DFT results

Within hybrid DFT (HSE06), Ni_{Ga} in alpha-Ga2O3 in R-3c (remark: a charge may not be stable; the carriers may be the host's own; a further charge may be stable; this method missed its lab check) is found to have a highest stable charge q of 2 e.
the gas-phase ligand exchange InH2(CH3) + AlH3 → InH3 + AlH2(CH3) was studied in PBE0-D3(BJ)//ωB97X-D3(BJ) (remark: not checked against measurements), where its enthalpy change from reactants to products at 298 K equals -25.4 kJ mol⁻¹.
Within DFT (r2SCAN), cubic AlNi in Pm-3m ([001] shear on (110) at fixed hydrostatic p = 4 GPa, other σij relaxed, σ and ε taken with respect to the unsheared state at p) (remark: not checked against measurements; in r2SCAN an instability sets in before the peak) is found to have a τ_ideal (true shear stress, first peak) of 20.2 GPa and an engineering shear strain at peak shear stress of 24.5 %.
Within LAK with a full core hole on r²SCAN geometries, an O atom (neighbours Ga at 1.83 Å (which has 4 O), Ga at 1.92 Å (4 O), Ga at 1.96 Å (3 O); 3.3 Å from the defect) at an O vacancy (charge 0; the missing O was bonded to 3 In and 1 Ga; nearest metals Ga at 1.6 Å, In at 2.1 Å, In at 2.6 Å, In at 2.6 Å and Ga at 3.6 Å) in amorphous indium-gallium oxide (1:1 In:Ga) (1 eV broadening, energies calibrated against the measured ZnO peak) (remark: such values missed their lab check; a learned potential made the glass) is found to have a leading-edge position of the O K-edge XAS at σ_abs = 0.25 Mb of 532.64 eV, a centroid energy of the O K-edge absorption spectrum between 528 and 548 eV of 538.53 eV, an O K-edge XANES peak energy (peak 1 of 2) of 534.4 eV and an O K-edge absorption peak energy (2nd of 2 peaks) of 537.2 eV.
the aqueous cleavage of the Ti-O bond of Ti(OH)F2-OTi(OH)3 (a cluster model of TiO2) by HF (3 further explicit waters, etchant at 1 mol/L, a path on which the metal first binds the new group) was studied in LC-ωPBE-D3(BJ)/SMD//B3LYP-D4 (remark: this method missed its lab check; includes the metal's uptake of water; the metal may hold too few waters; forms with a further bridge, which can be much lower, were left out), where its reactant-complex free energy at 25 °C, referenced to the free reactants equals -13.0 kJ mol⁻¹, its G(TS1) − G(separated reactants) for Ti–F bond formation with H transfer at 25 °C equals 2.0 kJ mol⁻¹, its relative Gibbs energy ΔG of the intermediate (bond uncleaved, incoming non-water group bound to the metal, 25 °C, separated reactants as zero) equals -53.3 kJ mol⁻¹ and its free energy of the product complex with respect to the isolated reactants at 25 °C equals -23.8 kJ mol⁻¹.
Within hybrid DFT (HSE06), a H_{i}-S_{Si} pair in Si (charge 0, spin 1/2, about C3v symmetry, nucleus: Si with 1 H at 1.52 Å and 3 Si at 2.33 Å, 4.53 Å from the atom with the most spin) (remark: the cell is far too small for this state) is found to have a ∫(ρ↑ − ρ↓) dV over the atom's Voronoi cell of 0.006 electrons, a local s-channel spin population (PAW-sphere projection) of 0.003 electrons and a p-projected spin magnetization within the atom's PAW sphere of 0.001 electrons.
Within RPBE ΔSCF on r²SCAN+rVV10 geometries, a surface Co atom (bonded to 9 Co, and to C and Co of the adsorbate; level with the adsorbate-free surface's top heavy atom; one of 3 alike) beside the adsorbed product of the step CCTBA → CO* + C11H10Co2O5* (CCTBA dissociates at its Co-C bond) on bare Co(0001) slab (surface concentration Γ = 1.19 nm⁻²) (remark: its lab check passed, but had no case like this; the product may have lower forms; about the mean of a spin-split line) is found to have a Co 2p3/2 binding energy shift relative to the substrate peak of -0.01 eV.
Within PBEsol on r²SCAN geometries, Mg_{i} in cubic CHf in Fm-3m (remark: not checked against measurements) is found to have an E_sol(Mg) vs. bulk Mg of 7.93 eV.
Within harmonic transition-state theory on RPBE//rev-vdW-DF2, the reaction H2O* → OH* + H* on Ir(111) precovered with 7.8 CO per nm² (1.03 nm² cell) (remark: the layer rearranges into a higher form than its reference, and a lower one may exist; the reactant is unbound in this method, so this means little) is found to have a log₁₀ of the forward rate constant kf (s⁻¹) at 200 °C of 3.1, a log₁₀ of the forward rate constant kf (s⁻¹) at 300 °C of 4.7 and a log₁₀ of the forward rate constant kf (s⁻¹) at 400 °C of 5.8.
Within DFT (r2SCAN), a Ta_{Hf}-Si_{Hf} pair in HfO4Zr in Pc (polar orthorhombic phase, Hf and Zr in alternate (001) planes, charge -1, atom: Si with 3 O at 1.73 to 1.79 Å, part of the defect) is found to have a ground-state Bader charge of Si of 1.92 e.
The reaction Li* + F* + CH3COOH(g) → Li vacancy + Li(CH3COO)(g) + HF(g) at a top Li atom (originally bonded to 5 F) on (100)-oriented LiF surface (1.18 nm² supercell) was studied in rev-vdW-DF2//r²SCAN+rVV10 (remark: r2SCAN+rVV10 missed its lab check on which materials etch), where its overall reaction energy, normalized per atom removed equals 3.47 eV.
A Zr_{La}-F_{O} pair in hexagonal La2O3 in P-3m1 (charge +2, on the O site with 6 La at 2.73 Å, atom: O with 1 Zr at 2.17 Å, 4 La at 2.70 to 2.88 Å and 2 O at 2.76 to 2.80 Å, 2.2 Å from the defect) was studied in PBEsol ΔSCF on r²SCAN geometries (remark: such values missed their lab check), where its oxygen 1s core-electron binding energy minus its value at the same site in the defect-free lattice equals 0.47 eV and its O 1s binding energy minus its site-averaged value in the defect-free lattice equals 0.21 eV.